An arsenic dopant on a zinc site in cubic ZnTe (F-43m) was studied in DD-RSH-CAM (remark: spin-orbit coupling matters here, and is left out), where its trap level Et − Ev (0/+1) equals 1.42 eV, its trap depth Ec − Et (0/+1) equals 1.39 eV, its trap level Et − Ev (-1/0) equals 1.72 eV, its trap depth Ec − Et (-1/0) equals 1.09 eV, its trap level Et − Ev (-3/-1) equals 2.36 eV and its trap depth Ec − Et (-3/-1) equals 0.45 eV. Experiment gives ZnTe (F-43m) a defect level above the valence band of 79 meV (for As, acceptor). Within HSE06, an arsenic dopant on an aluminum site in 2H-AlN (charge-state-specific ground-state geometry) (remark: not checked against measurements) is found to have a trap level Et − Ev (0/+2) of 3.28 eV, a pressure coefficient of ε(+2/0) − EV of 20 meV/GPa and a d[EC − ε(+2/0)]/dP of 24 meV/GPa. Within DD-RSH-CAM, a tantalum dopant on a hafnium site in orthorhombic HfZrO4 (Cmmm) (remark: spin-orbit coupling matters here, and is left out; less sure for a partly filled d or f shell; the carriers may be the host's own; a charge may not be stable; this method missed its lab check) is found to have a trap level Et − Ev (-1/0) of 5.89 eV, a trap depth Ec − Et (-1/0) of 0.57 eV, a trap level Et − Ev (-3/-1) of 6.08 eV and a trap depth Ec − Et (-3/-1) of 0.37 eV. A cobalt dopant on a gallium site in zinc-blende GaP was studied in HSE06 (remark: may be too deep; less sure for a partly filled d or f shell; this method missed its lab check), where its trap level Et − Ev (-1/0) equals 0.25 eV and its trap depth Ec − Et (-1/0) equals 2.01 eV. In experiments on GaP (F-43m), the defect level above the valence band is 0.41 eV (for Co, deep acceptor) and the defect level below the conduction band is 0.33 eV (for Co, acceptor, one of two levels). A nickel dopant on a titanium site in anatase TiO2 (charge-state-specific ground-state geometry) was studied in DD-r2SCAN (remark: not checked against measurements), where its trap level Et − Ev (-2/-1) equals 1.70 eV, its pressure coefficient of ε(-1/-2) − EV equals 28 meV/GPa and its d[EC − ε(-1/-2)]/dP equals -30 meV/GPa. A ruthenium dopant on a zirconium site in t-ZrO2 was studied in DD-RSH-CAM (remark: less sure for a partly filled d or f shell), where its trap level Et − Ev (+1/+4) equals 1.93 eV, its trap depth Ec − Et (+1/+4) equals 4.74 eV, its trap level Et − Ev (0/+1) equals 2.82 eV, its trap depth Ec − Et (0/+1) equals 3.85 eV, its trap level Et − Ev (-1/0) equals 3.58 eV and its trap depth Ec − Et (-1/0) equals 3.08 eV. A hydrogen dopant on a carbon site in 4H-SiC (Wyckoff 2a site, 4-fold coordinated by Si, mean neighbour distance 1.89 Å) was studied in r2SCAN with HSE06 band edges (remark: the host's gap may be too narrow), where its trap level Et − Ev (0/+1) equals 2.02 eV, its trap depth Ec − Et (0/+1) equals 1.12 eV, its trap level Et − Ev (-1/0) equals 2.74 eV and its trap depth Ec − Et (-1/0) equals 0.40 eV. A chromium dopant on a silicon site in zinc-blende SiGe (alloy with ordered site occupancy, spin-only moment 2 μ_B at charge state 0, 3 μ_B at charge state -1) was studied in r2SCAN (remark: may be a broken-symmetry spin state; this method missed its lab check), where its trap level Et − Ev (-1/0) equals 0.58 eV and its trap depth Ec − Et (-1/0) equals 0.20 eV. A defect pair of a missing nitrogen atom and silicon on the nitrogen site in β-Si3N4 (N sites with 3 Si ligands, mean bond length 1.73 Å, and 3 Si ligands, mean bond length 1.74 Å, net spin moment 0 μB when the charge is 0 and 1 μB when it is -1, metastable geometry at charge -1) was studied in DD-r2SCAN (remark: one charge is never the lowest (negative U)), where its trap level Et − Ev (-1/0) equals 4.30 eV and its trap depth Ec − Et (-1/0) equals 2.65 eV. Within r2SCAN+rVV10+SOC, chromium atom replacing tungsten in a free-standing 2H-WS2 monolayer (remark: such values missed their lab check) is found to have a trap level Et − Ev (-1/0) of 1.54 eV, a trap depth Ec − Et (-1/0) of 0.17 eV and a vacuum-aligned ε(0/-1) of -4.18 eV. A silicon dopant on a tantalum site in ferroelectric LiTaO3 (R3c) was studied in DD-RSH-CAM (remark: this method missed its lab check), where its trap level Et − Ev (+2/+3) equals 2.42 eV, its trap depth Ec − Et (+2/+3) equals 4.20 eV, its trap level Et − Ev (-1/+2) equals 2.54 eV and its trap depth Ec − Et (-1/+2) equals 4.08 eV. Within rev-vdW-DF2, SH on N's site in free-standing monolayer h-BN (remark: such values missed their lab check) is found to have a trap level Et − Ev (0/+1) of -0.52 eV, a vacuum-aligned ε(+1/0) of -6.49 eV, a trap level Et − Ev (-1/0) of 5.01 eV and a vacuum-aligned ε(0/-1) of -0.97 eV.